trigonal TiNb$_{2}$Si$_{2}$C$_{5}$ [P3m1] was studied in RPA@r2SCAN, where its formation energy equals -0.04 eV atom⁻¹. Within r2SCAN+D3(BJ)-ATM, monoclinic LuInNb$_{2}$O$_{8}$ [Cm] is found to have a relative permittivity ε$_{r}$ (electronic contribution, averaged over directions) of 4.124 and a static refractive index n(0) averaged over directions of 2.031.